In4AlNSb4 in R3m
functional: PET-OMAD-S (machine-learned potential)
E_form: 0.1 eV per atom

Ba2Pb2As2O in I4/mmm
functional: MACE-MPA-0 (machine-learned potential)
E_form: -1.0 eV per atom

PtMnO2 in R-3m
functional: r²SCAN
E_form: -1.4 eV per atom

Ac2SeTeBr2 in P-3m1
functional: GGA-PBEsol
E_form: -1.8 eV per atom

Ca2Pd2GaSn3 in Cm
functional: PET-OMat-S (machine-learned potential)
E_form: -0.7 eV per atom

Ba4N4ClF in C2
functional: SevenNet-l3i5 (machine-learned potential)
E_form: -1.4 eV per atom

Mg2GaSbN4 in Pmn21
functional: vdW-DF2
remark: doubtful: it includes the strain energy of another functional's geometry
E_form: -0.5 eV per atom

PbZrO3 in R-3c
functional: GGA-PBEsol
E_form: -2.6 eV per atom

Co3Al2Si in P-3m1
functional: RPA@PBEsol
remark: doubtful: it includes the strain energy of another functional's geometry
E_form: -0.5 eV per atom

Li2HAsS4 in P1
functional: DFT-LDA
remark: doubtful: it includes the strain energy of another functional's geometry
E_form: -0.6 eV per atom

ordered CsBaP0.5As0.5 in P4mm
functional: GGA-PBEsol
E_form: -0.7 eV per atom

Co6Ga5Al in Cmmm
functional: r2SCAN+rVV10
remark: doubtful: it includes the strain energy of another functional's geometry
E_form: -0.3 eV per atom

UCu5 in F-43m
functional: HSE
E_form: 0.2 eV per atom

AgCu4Mg3Zn in Fmm2
functional: optB86b-vdW
remark: doubtful: it includes the strain energy of another functional's geometry
E_form: -0.1 eV per atom

Y3CuO in P4/mbm
functional: GGA-PBEsol
E_form: -1.3 eV per atom

CoPtNi3Al5 in I4mm
functional: GGA-PBEsol
E_form: -0.7 eV per atom

Ni12InSi3 in P4/mmm
functional: optB86b-vdW
remark: doubtful: it includes the strain energy of another functional's geometry
E_form: -0.4 eV per atom

Zr6PtSe2 in P-62m
functional: r2SCAN+rVV10
remark: doubtful: it includes the strain energy of another functional's geometry
E_form: -1.0 eV per atom

Ni4CuIn5 in P3m1
functional: GGA-PBEsol
E_form: 0.1 eV per atom

Te2SbAsCl2 in Cm
functional: DFT-LDA
remark: doubtful: it includes the strain energy of another functional's geometry
E_form: -0.5 eV per atom

Ti4PbSb in P-6m2
functional: mBEEF
E_form: -0.3 eV per atom

Ir2BiAsS2 in P2_1
functional: vdW-DF-C09
remark: doubtful: it includes the strain energy of another functional's geometry
E_form: -0.4 eV per atom

BaMoV2O8 in P-3m1
functional: GGA-PBEsol
E_form: -2.5 eV per atom

CaAl2P2 in P6_3/mmc
functional: r²SCAN
E_form: -0.9 eV per atom